Calculated properties

Compound  Case  Functional  Remark  Result
gaseous AlMe2(AsH3)  name: (arsine)dimethylaluminium  B2GP-PLYP-D3(BJ)//ωB97X-D3(BJ)  not checked against measurements; another form is lower in this method  adiabatic electron affinity (the anion is in loosely held pieces) 0.62 eV; anion vertical detachment energy (the anion is in loosely held pieces) 1.17 eV
gaseous AlMe(NMe2)2  name: bis(dimethylamido)(methyl)aluminium  CCSD(T)//ωB97X-D3(BJ)  not checked against measurements; the ion is at best metastable  adiabatic electron affinity -0.22 eV; anion vertical detachment energy 0.66 eV
gaseous TiF4(CO)  name: carbonyltetrafluorotitanium  B2GP-PLYP-D3(BJ)//ωB97X-D3(BJ)  not checked against measurements  adiabatic electron affinity (the anion is in loosely held pieces) 1.59 eV; anion vertical detachment energy (the anion is in loosely held pieces) 2.68 eV
gaseous TiH  name: titanium monohydride  ωB97M-V//ωB97X-D3(BJ)  -  adiabatic electron affinity 0.67 eV